Simulation summary

GeIn2O7Si (Cm, monoclinic) by SevenNet-l3i5 (machine-learned potential) -> bulk elastic modulus 132 GPa
NiPd (R-3m, rhombohedral), Pd-site In, 12.5% In by PBEsol -> DOS near EF (about ±0.4 eV) 1.356 states/eV per atom, spin polarization near the Fermi level -54.82 %, largest single-site spin moment (m_max) 0.708 μ_B
Al4Cd2S3Se5 (Cm, monoclinic) by PET-MAD-S 1.6 (machine-learned potential) -> polycrystalline shear wave velocity 2.599 km s⁻¹, Debye temperature (elastic) 311.7 K
AlIn3 (I4/mmm) by LDA (remark: doubtful: the cell and its end members may not have kept one structure) -> ΔE_mix vs. I4/mmm In and I4/mmm Al 109.3 meV per atom
Hf3S4Se3TeZr (Cm, monoclinic) by r2SCAN+D3(BJ) -> average volume per atom 25 Å^3/atom
PtAuIn4 (R-3m) by MACE-MPA-0 (machine-learned potential) -> ΔHf -0.4 eV atom⁻¹
S8SnTiZr2 (C2/m, monoclinic), neutral antisite Sn on the S sublattice (next to 1 Sn and 2 Zr), 24-atom cell by PBE (remark: doubtful: the moment doesn't fit the electron count, so bands are partly filled on this k-mesh) -> theoretical ε(lowest unoccupied) − ε(highest occupied) 0.000 eV
FeB-type GeZr(010) slab, 5.9 Å film by PET-OMat-S (machine-learned potential) -> specific surface energy 1.4 J/m²
BrC2IY2 (Cm, monoclinic), nanosheet, 2 layers by PBE+D3(BJ) -> average distance from each atom to its closest neighbor 2.208 angstrom, vertical height h between the lowest and highest atoms 16.93 angstrom, mean interlayer distance 10.11 angstrom
B2BrLaO4 (P-1, triclinic) by r²SCAN -> theoretical bandgap 4.1 eV
IrCoCdSi (P4mm) by LDA -> average volume per atom 13 Å^3/atom
TaNbAs2 (Imm2) by HSE06 -> theoretical bandgap 0.0 eV
CaSrF4 (R-3m), (11-20) surface, 5.9 Å film by PBEsol -> electron affinity χ 1.0 eV
Cd2Te3Zn (C2, monoclinic) by LDA -> average volume per atom 31 Å^3/atom
IrPtSi2(001) slab (P21/m, monoclinic), 12.1 Å film by r2SCAN+SOC -> DOS near EF (about ±0.2 eV) 0.284 states/eV per atom
MnPdTe2(10-10) slab (P-3m1, trigonal), 3.6 Å film by CHGNet 0.3.0 (machine-learned potential) -> specific surface energy 0.2 J/m²